Si(100) (2×1) reconstructed surface with every dimer atom capped by one H, reaction PCl3 → PCl2* + Cl*, 1.18 nm² cell / r2SCAN+rVV10 (remark: this method missed its lab check on barriers) / barrier height measured from the adsorbed state: 1.48 eV / TS energy relative to separated reactants: 1.16 eV
methylated amorphous SiO2 (a model of SiOCH), with 2.8 Si-CH3 and 1.4 OH per nm², reaction O-H* + HfCpCl3 → O-HfCl3* + CpH (HfCpCl3 = trichloro(cyclopentadienyl)hafnium), 1.45 nm² cell / optB88-vdW//r2SCAN+rVV10 (remark: r2SCAN+rVV10 missed its lab check on barriers; one patch of a glass that a learned potential made; the slab may have a lower form) / barrier height measured from the adsorbed state: 1.06 eV / TS energy relative to separated reactants: 0.19 eV
Si0.5Ge0.5(100), with OH on each dimer's Si and H on its Ge, on alternate sides of the row, etch step (*Ge)(*GeH)(*Si)Si(OH) + H2O(g) → (*Ge)(*GeH)Si(OH)2 + *SiH (H2O breaking the Si-Si back bond), at the Si that starts bonded to O at 1.66, Si at 2.36, Ge at 2.40 and Ge at 2.47 Å, whose 2.36 Å bond breaks, 1.22 nm² cell / RPBE//r2SCAN+rVV10 (remark: r2SCAN+rVV10 missed its lab check on barriers; one random arrangement of the alloy) / barrier height ΔE‡ above the adsorbed pre-reaction complex: 1.77 eV / barrier height relative to the separated reactants: 1.51 eV / reverse activation energy: 1.56 eV
amorphous Al2O3 surface with an OH density of 7.2 nm⁻², reaction [C4H12NSi]* + Mo(C6H6)2 → [C4H12NSi]Mo(C6H6)* + C6H6 at a full inhibitor layer of bis(dimethylamino)dimethylsilane (bound by SiMe2(NMe2)2 + H* → SiC4H12N* + C2H7N; 1.8 per nm²), less one molecule per cell,, 1.11 nm² cell / optB88-vdW//r2SCAN+rVV10 (remark: not checked against measurements; an unconfirmed saddle; one patch of a glass that a learned potential made; the slab has a lower form) / barrier height measured from the adsorbed state: 2.93 eV
β-Si3N4(0001) with 6.0 NH2 and 6.0 NH per nm², etch step (*N)2(*NH)Si(CH3) + H2O(g) → (*N)2Si(CH3)(OH)···*NH2 (H2O adding across the Si-N back bond (to *NH)), 1.50 nm² cell / HSE06-D3(BJ)//r2SCAN+rVV10 with a ωB97M-V cluster correction (remark: r2SCAN+rVV10 missed its lab check on barriers) / barrier height ΔE‡ above the adsorbed pre-reaction complex: 2.25 eV / barrier height relative to the separated reactants: 1.77 eV / reverse activation energy: 0.61 eV